First-principles data

TaMo3S7Se [Cm, monoclinic] | HSE06+D3(BJ) | calculated bandgap 0.00 eV